Computed values

Rh₄GeSbAs₂(001) surface (Pm); r2SCAN+rVV10; specific surface energy: 1.32 J/m2
W₄SiB₄(001) surface (Immm); DFT (r2SCAN); work function: 4.63 eV
BaAu₂SiSe₄ (I222); hybrid DFT (HSE06); theoretical band gap: 1.36 eV
Ca₃Ir₃In (Cmcm); DFT (r2SCAN); calculated density: 8.55 g cm⁻³; ΔE vs. competing phases: 28 meV per atom; cohesive energy per atom: 4.80 eV atom⁻¹; DOS at EF: 0.49 per eV per atom
K₃GaSb₂(141) surface (Ibam); r2SCAN+rVV10; specific surface energy: 0.30 J/m2
Gd2V2O2Se3 (P63/mmc); hybrid DFT (HSE06); theoretical band gap: 2.61 eV
Ni₃Bi₂S₂ (I2₁3); r2SCAN+rVV10; enthalpy of formation: -0.34 eV atom⁻¹
La₇NdBi₇IO₃₂ (P1), non-spin-polarized; DFT (r2SCAN) (remark: 4f levels left out); theoretical band gap: 0.92 eV
Nd2CuGa3 (Imm2); DFT (r2SCAN); enthalpy of formation: -0.65 eV atom⁻¹
SrSc₇As₄S₄ (Pmmm); DFT (r2SCAN); frequency of the highest optical mode at q = 0 neglecting LO–TO splitting: 317 cm⁻¹
CuBe₃AlO₅ (R3m); DFT-PBEsol; calculated density: 4.10 g cm⁻³; ΔE vs. competing phases: 3 meV per atom
KSbTe₃O₁₂·H₂O (P1); DFT (r2SCAN); enthalpy of formation: -1.20 eV atom⁻¹